{"formula": "rhombohedral Sc2MgAu4Sn", "sg": "R-3m, rhombohedral", "xc": "r2SCAN meta-GGA", "plasma frequency [eV]": 4.25, "rms Fermi velocity [×10⁵ m/s]": 5.37, "resistivity times mean free path [×10⁻¹⁶ Ω m²]": 15.6, "lowest plasma frequency [eV]": 4.22, "highest plasma frequency [eV]": 4.32, "resistivity times mean free path along best axis [×10⁻¹⁶ Ω m²]": 14.7}
{"formula": "orthorhombic Cs2PdAs2", "sg": "Cmcm, orthorhombic", "xc": "r2SCAN+rVV10", "electron effective mass [m_e]": 0.83}
{"formula": "tetragonal Li3NiOF3", "sg": "P4/mmm, tetragonal", "xc": "HSE06 hybrid DFT", "sizes of the largest moments within atomic spheres (Ni) [μB]": 1.69}
{"formula": "MoCrP2", "sg": "Imm2", "xc": "r2SCAN meta-GGA", "quadrupole coupling size (Cr) [MHz]": 5.07, "highest NQR line (Cr) [MHz]": 2.58}
{"formula": "tetragonal CeCuNTe", "sg": "P4/nmm, tetragonal", "xc": "r2SCAN meta-GGA", "energy above hull [meV/atom]": 2, "cohesive energy [eV/atom]": 4.88, "density [g/cm³]": 7.41, "formation energy with spin-orbit coupling [eV/atom]": -1.147}
{"formula": "green phase BaYb2CuO5", "xc": "r2SCAN+U", "magnetic moment [μB/atom]": 0.00}
{"formula": "BiGaGeO5", "sg": "C2/c", "xc": "HSE06 hybrid DFT", "calculated band gap [eV]": 3.82}
{"formula": "hexagonal Zr3Te4", "sg": "P63/m, hexagonal", "xc": "r2SCAN+rVV10", "absorption of a small sphere in water (400 to 700 nm) [μm²/μm³]": 17, "absorption of a small sphere in water (700 to 1350 nm) [μm²/μm³]": 11}
{"formula": "tetragonal TiPd2Cu", "sg": "P4/mmm, tetragonal", "xc": "r2SCAN meta-GGA", "interband ε2 (3 eV)": 28, "interband ε2 (5 eV)": 7.9}
{"formula": "orthorhombic CuAg14Ge", "sg": "Amm2, orthorhombic", "xc": "r2SCAN meta-GGA", "states at the Fermi level per eV per atom of its element (Cu 3d)": 0.10, "states at the Fermi level per eV per atom of its element (Ag 4d)": 0.047, "states at the Fermi level per eV per atom of its element (Ge 4s)": 0.10, "states at the Fermi level per eV per atom of its element (Ge 4p)": 0.66}
{"formula": "rhombohedral CrFe4Co10Ge5", "sg": "R-3m, rhombohedral", "xc": "r2SCAN meta-GGA", "states at the Fermi level [per eV per atom]": 0.20}
{"formula": "Ba2Ag4Au3In", "sg": "P-4m2", "xc": "r2SCAN meta-GGA", "bulk modulus [GPa]": 59}
{"formula": "tetragonal AuSn3", "sg": "I-42m, tetragonal", "xc": "r2SCAN meta-GGA", "states at the Fermi level per eV per atom of its element (Au 5d)": 0.081, "states at the Fermi level per eV per atom of its element (Sn 5s)": 0.069, "states at the Fermi level per eV per atom of its element (Sn 5p)": 0.41}
{"formula": "trigonal Sc3TiSn2C2", "sg": "P3m1, trigonal", "xc": "r2SCAN meta-GGA", "band centre from the Fermi level (filled shells, Sn 5p) [eV]": -2.67, "electrons per atom (filled shells, C 2p)": 3.5, "band centre from the Fermi level (filled shells, C 2p) [eV]": -2.54}
{"formula": "orthorhombic NaCa2HgF8", "sg": "Pmmm, orthorhombic", "xc": "r2SCAN meta-GGA", "magnetic moment [μB/atom]": 0.00}
{"formula": "triclinic C19H16O3", "sg": "P-1, triclinic", "xc": "r2SCAN+rVV10", "hole mass (at 3° from [1−11]) [m_e]": 1.9, "hole mass (at 22° from the normal to the ac plane) [m_e]": 2.7}
{"formula": "Au2InBi", "sg": "Pmmn", "xc": "r2SCAN meta-GGA", "permittivity at 633 nm (ε1)": -22, "permittivity at 633 nm (ε2)": 19}
{"formula": "monoclinic TaW", "sg": "Cm, monoclinic", "xc": "r2SCAN meta-GGA", "elastic constant (C11) [GPa]": 371, "elastic constant (C12) [GPa]": 180, "elastic constant (C13) [GPa]": 201, "elastic constant (C22) [GPa]": 396, "elastic constant (C23) [GPa]": 193, "elastic constant (C33) [GPa]": 374}
{"formula": "monoclinic Ca4UN4", "sg": "C2/m, monoclinic", "xc": "r2SCAN meta-GGA", "calculated least direct gap [eV]": 0.41, "calculated band gap with spin-orbit coupling [eV]": 0.31}
{"formula": "hexagonal Y6Ga2Al", "sg": "P-62m, hexagonal", "xc": "r2SCAN meta-GGA", "plasma frequency [eV]": 2.06, "rms Fermi velocity [×10⁵ m/s]": 2.79, "resistivity times mean free path [×10⁻¹⁶ Ω m²]": 35.9, "lowest plasma frequency [eV]": 1.72, "highest plasma frequency [eV]": 2.61, "resistivity times mean free path along best axis [×10⁻¹⁶ Ω m²]": 21.6}
{"formula": "monoclinic C14H18MgO6", "sg": "P21/c, monoclinic", "xc": "r2SCAN+rVV10", "electron effective mass [m_e]": 6.20}
{"formula": "tetragonal Ni4Zn8In", "sg": "I4/mmm, tetragonal", "xc": "r2SCAN meta-GGA", "interband ε2 (0.5 eV)": 55, "interband ε2 (0.75 eV)": 23, "interband ε2 (1 eV)": 17, "interband ε2 (1.25 eV)": 18, "interband ε2 (1.5 eV)": 18, "interband ε2 (2 eV)": 16}
{"formula": "Cu7Ag2", "sg": "I4/mmm", "xc": "r2SCAN meta-GGA", "formation energy [eV/atom]": 0.06}
{"formula": "C14H13N3OS", "sg": "P-1", "xc": "r2SCAN+rVV10", "field gradient Vzz (O) [×10²¹ V/m²]": -15.5, "field gradient's asymmetry (O)": 0.14, "quadrupole coupling size (O) [MHz]": 9.59, "highest NQR line (O) [MHz]": 2.87, "field gradient Vzz (S) [×10²¹ V/m²]": 20.3, "field gradient's asymmetry (S)": 0.75}